Computed values

rev-vdW-DF2//r2SCAN+rVV10 run on Si(100)-(2×1), with one H on each dimer atom, etch step (*Si)2(*SiH)SiF + HF(g) + H2O(g) → (*Si)2SiF2 + *SiH2 + H2O(g) (HF breaking the Si-Si dimer bond, with H2O as the proton's relay; doped with As; As in place of a subsurface Si, two bonds from the site), 1.18 nm² cell (remark: r2SCAN+rVV10 missed its lab check on barriers; a higher saddle may lie on the way; a state is metallic, and so sensitive to the k-mesh; for very heavy doping, and the dopant's effect is uncertain by about 0.1 eV; the saddle covers only part of the step) finished: intrinsic activation barrier (referenced to the adsorbed reactants) = 1.07 eV, E(TS) − E(separated reactants) = 0.30 eV, Ea,rev (from adsorbed products) = 1.79 eV
DFT-r2SCAN run on added Au atom in a-TiSi, initial guess: largest voids, structure relaxed, mean across sites (remark: not checked against measurements; a learned potential made the glass) finished: E_sol (ref. bulk Au) = 0.50 eV
ωB97M-V/SMD//B3LYP-D4 run on cleavage of the Si–Cl bond by water, assisted by HF, in the SiH₂(SiH₃)–Cl cluster model of halogen-etched silicon in aqueous solution, 3 extra explicit H2O, [etchant] = 1 M, associative pathway (remark: this method missed its lab check; the change with temperature is unreliable; rough, as its top isn't a saddle) finished: largest free energy barrier at 80 °C measured from the reactants or any preceding minimum = 42.0 kJ/mol, common logarithm of the transition-state theory (TST) rate per bond per second in 1 molar etchant at 80 °C = 6.6
transition-state theory on HSE06-D3(BJ)//r2SCAN+rVV10 run on clean strained-Ge (001) surface (2×1, −1.5% in-plane strain), reaction GeH4(g) → GeH3* + H* (dissociative adsorption) at the two atoms of one dimer (bare Ge and bare Ge), surface supercell of 2.48 nm² (remark: r2SCAN+rVV10 missed its lab check on barriers) finished: lg(r/s⁻¹) per free surface site, gas → TS, 1 Torr, 300 °C = 0.5, lg(r/s⁻¹) per free surface site, gas → TS, 1 Torr, 400 °C = 0.9, lg(r/s⁻¹) per free surface site, gas → TS, 1 Torr, 500 °C = 1.2, log10 k (s⁻¹) for barrier crossing from the adsorbed state, 300 °C = 6.0, log10 k (s⁻¹) for barrier crossing from the adsorbed state, 400 °C = 7.0, log10 k (s⁻¹) for barrier crossing from the adsorbed state, 500 °C = 7.7
TASK run on H_i near the o-Hf₀.₅Zr₀.₅O₂(100)/a-SiO₂ interface, depth of 1.4 Å in amorphous SiO₂ from interface 2, 1 O neighbor(s) in charge state +1, 1 Hf and 1 Zr neighbor(s) in charge state -1 (remark: one site in one model; its depth differs with its charge; the same calculation in HSE06 missed its lab check) finished: Et − EV (+1/-1, o-Hf₀.₅Zr₀.₅O₂) = 4.02 eV
r2SCAN+rVV10//rev-vdW-DF2 run on Al(CH₃CH(CH₂)CH₃) adsorbed at the Al/Sc-terminated (111) face of Al₃Sc (remark: the same calculation in rev-vdW-DF2 missed its lab check) finished: E_form (ref. Al(s), CH₄(g), H₂(g)) = 2.05 eV
r2SCAN + spin-orbit coupling + Boltzmann transport with a constant mean free path run on orthorhombic ZnPd₂ [Pnma, No. 62], crystal structure from r2SCAN, cell edges b, a, c in order of increasing length (remark: the same calculation in r2SCAN missed its lab check) finished: ordinary Hall coefficient for B ∥ a and ωcτ ≪ 1 at 295 K (RH < 0 for electrons) = -4.76 ×10⁻¹⁰ m³/C, low-field ordinary Hall constant at 295 K for a field applied along the b direction (positive if hole-like) = -1.97 ×10⁻¹⁰ m³/C, RH (ordinary, B → 0, B ∥ c, T = 295 K, negative if electron-like) = 1.12 ×10⁻¹⁰ m³/C, direction-averaged ordinary low-field Hall coefficient RH at 295 K (negative for electrons) = -1.87 ×10⁻¹⁰ m³/C
r2SCAN + T-matrix and Boltzmann transport run on zinc-blende Ge₀.₅Si₀.₅, Mgᵢ, modeled as ordered, q = +2 defects at 1E20/cm³, no phonon scattering by electrons or holes (remark: this method missed its lab check on dopants that give free carriers; the real, disordered material conducts heat much less well) finished: mode-averaged phonon-defect scattering rate at ν = 0.5 THz = 0.0026 ns⁻¹, mode-averaged phonon-defect scattering rate at ν = 1 THz = 0.052 ns⁻¹, mode-averaged phonon-defect scattering rate at ν = 1.5 THz = 0.36 ns⁻¹, mode-averaged phonon-defect scattering rate at ν = 2 THz = 1.8 ns⁻¹, mode-averaged phonon-defect scattering rate at ν = 3 THz = 27 ns⁻¹, mode-averaged phonon-defect scattering rate at ν = 4 THz = 54 ns⁻¹
r2SCAN+rVV10 run on W adatom on Re(0001) finished: adatom–Re bond length (shortest) at the lowest-barrier diffusion transition state = 2.35 Å, adatom z coordinate at the saddle point of the easiest hop, with the clean surface's topmost atom at z = 0 = 1.81 Å, q_Bader(TS), lowest-barrier hop = 0.14 e, size of the adatom's Hirshfeld spin moment at the activated state of the easiest hop = 0.00 Bohr magnetons
CCSD(T)//PBE0-D3(BJ) run on gas-phase reaction Zr(NEt2)(OMe)3 → Zr(NHEt)(OMe)3 + C2H4 (remark: not checked against measurements) finished: enthalpy of activation, ΔH‡, at T = 298 K for one step = 273.8 kJ/mol
transition-state theory on RPBE with r2SCAN+rVV10's prefactor run on one adsorbed silver atom at a step with a triangular microfacet (B type) on the (111) surface of copper (remark: the same calculation in r2SCAN+rVV10 missed its lab check on barriers) finished: hop-over (roll-over) step-descent rate per path at 25 °C = 9.3e+06 s⁻¹, hop-over (roll-over) step-descent rate per path at 100 °C = 1e+08 s⁻¹, hop-over (roll-over) step-descent rate per path at 250 °C = 1.5e+09 s⁻¹, hop-over (roll-over) step-descent rate per path at 400 °C = 6.8e+09 s⁻¹
scalar-relativistic r2SCAN run on isolated neutral Be–Au diatomic system, putative electronic ground state finished: E_HOMO at R = 1.6 Å = -4.55 eV, E_HOMO at R = 1.8 Å = -4.76 eV
r2SCAN+rVV10//rev-vdW-DF2 run on reaction Al(N(CH₃)₂)F₂* → AlF₂* + N(CH₃)₂* on Al/Co-terminated CoAl(110) (remark: the same calculation in rev-vdW-DF2 missed its lab check; the slab's lower magnetic state isn't used) finished: reaction barrier measured from the adsorbed reactant = 0.54 eV, Ea,app (from the gas-phase reactant) = -1.88 eV
PBE0-D3(BJ)//ωB97X-D3(BJ) run on electron-induced ionization and fragmentation of an isolated Ga(OAc) molecule into atomic gallium and a rearranged OAc⁺ ion (2 outgoing electrons) (remark: not checked against measurements) finished: Eth (thermochemical, 0 K) = 12.39 eV
DFT-r2SCAN run on amorphous InGaZnO₄ generated with a cooling rate of 3 K/ps, Ga atom (bonded to 4 O; 3.25 Å from the defect) at interstitial H (charge -1; as H on metal; nearest metals In at 1.8 Å, Ga at 2.7 Å, Zn at 2.9 Å, Ga at 2.9 Å and In at 2.9 Å) (remark: such values missed their lab check; a learned potential made the glass; usually not the lowest form at this charge; includes a lasting rearrangement of the glass) finished: nuclear quadrupole coupling constant C_Q of ⁷¹Ga = 27.6 MHz, asymmetry parameter of the nuclear quadrupole interaction = 0.23
RPBE//rev-vdW-DF2 run on elementary step SiCl₃CH₃* → CH₃* + SiCl₃* over the Si termination of C49-TiSi₂(021) indexed with a < c < b finished: Ea,app (from the gas-phase reactant) = 2.35 eV
binary-encounter-Bethe (BEB) theory on Hartree-Fock orbitals with an ωB97M-V threshold run on gaseous Ru(C2Me2)(CO)4, name: (2-butyne)tetracarbonylruthenium (remark: not checked against measurements; Hartree-Fock's electronic state may differ from DFT's) finished: total ionization cross section at an incident electron energy of 8 eV = 0.00291 Å², total ionization cross section at an incident electron energy of 10 eV = 0.532 Å², total ionization cross section at an incident electron energy of 12 eV = 1.45 Å², total ionization cross section at an incident electron energy of 15 eV = 3.15 Å², total ionization cross section at an incident electron energy of 20 eV = 7.09 Å², total ionization cross section at an incident electron energy of 30 eV = 14.7 Å²
harmonic transition-state theory on RPBE//rev-vdW-DF2 run on the reaction Ta(NH3)Br2* → Ta(NH2)Br2* + H* on N-terminated ε-TaN(10-11) finished: log10 kf(200 °C) in s⁻¹ = 2.8, log10 kf(300 °C) in s⁻¹ = 4.4, log10 kf(400 °C) in s⁻¹ = 5.4, log10(k_rev/s⁻¹) at 300 °C, per site at unit coverages = -5.9
RPBE//r2SCAN+rVV10 run on GaN(0001), with three Cl for every four top Ga atoms, etch step *GaCl2 + *N + HF(g) + HF(g) → *GaCl2-F + *N-H + HF(g) (HF splitting its H-F bond over GaCl2 and N, with a second HF as the proton's relay), cell area 1.05 nm² (remark: not checked against measurements; the polar slab has an unscreened field) finished: co-adsorption energy of both molecules before reaction (negative if bound) = 0.29 eV
r2SCAN+rVV10 run on HfSiO₄ glass, one H2O molecule, at the bottleneck of one simulation cell, within a ring of 7 Si and 7 O, centered 2.25 Å from the nearest atom of the unperturbed glass, shortest contact H···O 2.01 Å (remark: not checked against measurements; a learned potential made the glass; for the intact gas, which may also react with the glass; one of the path's saddles is unconfirmed, so the barrier may be too low; a lower path may be missing) finished: energy barrier for permeation from the gas phase to the highest saddle point on the most favourable path through the glass = -0.02 eV, bottleneck energy of the easiest diffusion path through the glass, relative to the most stable site = 1.33 eV, ZPE-corrected minus uncorrected permeation barrier = 0.10 eV
r2SCAN on r2SCAN+rVV10 geometries run on bare NiAl(110), surface Al atom (bonded to 6 Ni and 3 Al, and to Cl of the adsorbate; 0.1 Å above the adsorbate-free surface's top heavy atom; one of 4 alike) beside intact adsorbed SnCl4, coverage 1.08 per nm² (remark: partly dissociated, with a bond stretched by over 18%; at best metastable, as a reacted form is lower) finished: ground-state Bader charge of Al = 1.80 e, Bader atomic charge q(Al) in the core-hole final state, hole charge counted = 0.40 e
ωB97M-V//ωB97X-D3(BJ) run on gaseous Si(OMe)3, name: trimethoxosilicon finished: Si 3p contribution to the orbital from which the electron is removed in vertical ionisation = 30 %, O 2p contribution to the orbital from which the electron is removed in vertical ionisation = 29 %, Si 3s contribution to the orbital from which the electron is removed in vertical ionisation = 27 %, proportion of the orbital losing an electron on vertical ionization that is not described by the free atoms' occupied shells = 6 %, r_rms of the orbital vacated on vertical ionisation = 1.7 Å
PBEsol ΔSCF on r2SCAN+rVV10 geometries run on bare Co(0001) slab, surface Co atom (bonded to H and 9 Co; level with the adsorbate-free surface's top heavy atom; one of 4 alike) beside reacted H2S (split into S (on Co) and 2 × H (on Co)), adsorbate coverage of 1.19 per nm² (remark: its calibration, in a metal, may not carry over; other products may be lower; about the mean of a spin-split line) finished: Co 2p3/2 core-level binding energy (CLBE, Fermi-level reference, aligned to one measured peak) = 778.20 eV
scalar-relativistic CCSD(T) run on an isolated pair of neutral Ni and Te atoms, lowest electronic state found, relative to the separate atoms (remark: not checked against measurements) finished: interaction energy at a separation of 0.3 Å = 8992.4 eV, interaction energy at a separation of 0.5 Å = 2160.0 eV, interaction energy at a separation of 0.6 Å = 1157.8 eV, interaction energy at a separation of 0.9 Å = 257.7 eV, interaction energy at a separation of 1 Å = 157.8 eV, interaction energy at a separation of 1.1 Å = 96.68 eV